Crystal; Space group; Case; Method; Remark; Result
ScMn2Pd9; P4/mmm; -; r2SCAN with spin–orbit coupling; -; "orbital moment per Mn atom (M ∥ c) 0.013 Bohr magnetons; Mn orbital magnetic moment (spin quantization axis along a) 0.012 Bohr magnetons"
CrNi4; Immm; -; r2SCAN meta-GGA; -; ΔEf 0.0 eV per atom
Hf2ON2; I4/mmm; Hf-site Fe; r2SCAN with HSE06 band edges; -; classical electron capture barrier ΔEb (initial charge 0) 0.25 eV
BaOs2O6; P-31m; 189Os Mössbauer effect; r2SCAN meta-GGA; -; "quadrupolar coupling constant at the Os nucleus 10.74 mm/s; principal EFG component Vzz at the Os site 15.1 ×10²¹ V/m²; ηQ(Os) 0.00"
SrEuSi2N4; I-4; -; r2SCAN with spin–orbit coupling; -; "orbital moment per Sr atom (M ∥ c) -0.002 Bohr magnetons; orbital moment per Eu atom (M ∥ c) -0.019 Bohr magnetons; Sr orbital magnetic moment (spin quantization axis along a) -0.003 Bohr magnetons; Eu orbital magnetic moment (spin quantization axis along a) -0.025 Bohr magnetons"
Rb2HgTiS4; Fddd; -; r2SCAN+rVV10; -; "Hg NQCC (absolute value) 161 MHz; position of the highest-frequency peak in the mercury NQR spectrum 81.7 MHz"
BaSbO2Cl; Cmcm; Sb-site Fe, optimal growth conditions for forming the defect; r2SCAN with HSE06 band edges; -; formation energy with the Fermi level at midgap 0.56 eV
SrTi4(AsO4)6; R-3; at 300 K; r2SCAN meta-GGA; -; "phononic part of the thermal conductivity 1.5 W/(m·K); κ_lat without phonon-isotope scattering 1.5 W/(m·K); lattice thermal conductivity κL for 100 nm grains 1.4 W/(m·K); lattice thermal diffusivity 0.70 mm²/s; anharmonic linewidth/frequency (heat-capacity-weighted, %) 3.5"
BaLaAuS3; Cmcm; -; r2SCAN with spin–orbit coupling; -; "conductivity-to-relaxation-time ratio (undoped, a direction, 900 K) 3.2e-05 ×10¹⁸ per Ω m s; b-axis electrical conductivity per relaxation time σ/τ of the undoped material at 900 K 1.3e-05 ×10¹⁸ per Ω m s; undoped electrical conductivity over relaxation time along the c axis at 900 K 1.3e-05 ×10¹⁸ per Ω m s"
VBr2Cl; Cmcm; -; r2SCAN with spin–orbit coupling; -; "magnetocrystalline anisotropy constant 0.40 MJ/m³; E_MCA 0.27 meV per magnetic atom"
cubic ScN; -; N-site Si; HSE06 hybrid DFT; -; "E(1+/2+) - E_VBM 0.46 eV; E_CBM - E(1+/2+) 0.46 eV; E(0/1+) - E_VBM 0.66 eV; E_CBM - E(0/1+) 0.26 eV; E(1-/0) - E_VBM 0.90 eV; E_CBM - E(1-/0) 0.01 eV"
SiC(110) [F-43m]/Y3Al5O12(110) stack; -; -; r2SCAN+rVV10; -; "work of interfacial separation 1.65 J/m^2; interface dipole 0.83 eV"
BiInSe3; R3m; Se vacancy, site 3a at 0 0 0.82; DD-RSH-CAM; further charges may be stable; "E(0/2+) - E_VBM 0.97 eV; E_CBM - E(0/2+) 0.27 eV"
Mg3TiIr2; Fd-3m; 193Ir Mössbauer spectrum; r2SCAN meta-GGA; -; "quadrupole splitting (QS) at the Ir site -1.20 mm/s; principal EFG component Vzz at the Ir site -7.77 ×10²¹ V/m²; ηQ(Ir) 0.00"
InMo4S8; F-43m; -; r2SCAN meta-GGA; -; "NV (300 K) 8.7e+20 per cm³; VB1–VB2 splitting in the spin channel of the VBM 0.02 eV; depth of the opposite-spin valence-band top below the VBM 0.05 eV"
NiPdPtAu; P4mm; -; r2SCAN meta-GGA; -; "Au NQCC (absolute value) 15.0 MHz; position of the highest-frequency peak in the gold NQR spectrum 7.51 MHz"